formula, case, functional, remark, thermodynamic transition level ε(+3/+1) relative to the valence band maximum of amorphous ZrO2 [eV]
O vacancy with added H near the amorphous ZrO2/amorphous SiO2 interface, "depth in a-ZrO2 = 1.2 Å, relative to interface 1", r²SCAN, one site in one model; the passivant doesn't stay bonded at the defect; includes a wider rearrangement of the stack; an unsure charge correction; its depth differs with its charge; the same calculation in HSE06 missed its lab check, 3.05